Computed values

| Formula | Space group | Functional | Result |
|---|---|---|---|
| C3H4BrCdN3S | P21/c | r2SCAN+rVV10 | C–H nearest-neighbor distance 1.08 Å; C–N nearest-neighbor distance 1.31 Å; C–S nearest-neighbor distance 1.72 Å; Cd–N nearest-neighbor distance 2.27 Å; Cd–Br nearest-neighbor distance 2.59 Å |
| ZrTi2In5 | I4/mmm | DFT-r2SCAN | Ti–In nearest-neighbor distance 2.92 Å; Zr–In nearest-neighbor distance 3.03 Å |
| Ca3Rh7B2 | R-3m | DFT-r2SCAN | Rh–B nearest-neighbor distance 2.15 Å; nearest-neighbour spacing d(Rh–Rh) 2.67 Å; Ca–Rh nearest-neighbor distance 3.08 Å; nearest-neighbour spacing d(Ca–Ca) 3.16 Å |
| CaCuF4 | Pnc2 | DFT-r2SCAN | Cu–F nearest-neighbor distance 1.84 Å; Ca–F nearest-neighbor distance 2.19 Å |
| LiAg4F7 | P1 | DFT-r2SCAN | Li–F nearest-neighbor distance 1.89 Å; Ag–F nearest-neighbor distance 2.09 Å |
| Mg2Zr | Cmcm | DFT-r2SCAN | nearest-neighbour spacing d(Zr–Zr) 3.08 Å; nearest-neighbour spacing d(Mg–Mg) 3.09 Å |
| Mn2TiGa | Fm-3m | DFT-r2SCAN | Mn–Ga nearest-neighbor distance 2.64 Å; Mn–Ti nearest-neighbor distance 2.64 Å |
| Ba3In3Al | C2/m | DFT-r2SCAN | In–Al nearest-neighbor distance 2.84 Å; nearest-neighbour spacing d(In–In) 3.13 Å; Ba–Al nearest-neighbor distance 3.59 Å; Ba–In nearest-neighbor distance 3.61 Å |
| Na17Al5O16 | Cm | DFT-r2SCAN | Al–O nearest-neighbor distance 1.74 Å; Na–O nearest-neighbor distance 2.21 Å |
| CaV2(HPO4)(PO4)2 | P21/c | r2SCAN+U | H–O nearest-neighbor distance 1.01 Å; P–O nearest-neighbor distance 1.49 Å; V–O nearest-neighbor distance 1.94 Å; Ca–O nearest-neighbor distance 2.36 Å |
| Ti2WAu | P4/mmm | DFT-r2SCAN | Ti–W nearest-neighbor distance 2.71 Å; Ti–Au nearest-neighbor distance 2.83 Å |
| La2MgZn2 | P4/mbm | DFT-r2SCAN | nearest-neighbour spacing d(Zn–Zn) 2.89 Å; La–Zn nearest-neighbor distance 3.12 Å; Mg–Zn nearest-neighbor distance 3.22 Å |
| ordered Ba0.25Sr0.75S | P4/mmm | r2SCAN+rVV10 | Sr–S nearest-neighbor distance 2.97 Å; Ba–S nearest-neighbor distance 3.06 Å |
| Cu6AlO8Cl | R-3m | DFT-r2SCAN | Cu–O nearest-neighbor distance 1.79 Å; Al–O nearest-neighbor distance 2.01 Å; Cu–Cl nearest-neighbor distance 3.08 Å |
| YCoNi | Imma | DFT-r2SCAN | nearest-neighbour spacing d(Co–Co) 2.44 Å; Co–Ni nearest-neighbor distance 2.55 Å; Y–Ni nearest-neighbor distance 2.89 Å |
| InTiSnCl6 | C2 | r2SCAN+U+rVV10 | Ti–Cl nearest-neighbor distance 2.37 Å; Sn–Cl nearest-neighbor distance 2.65 Å; In–Cl nearest-neighbor distance 2.98 Å |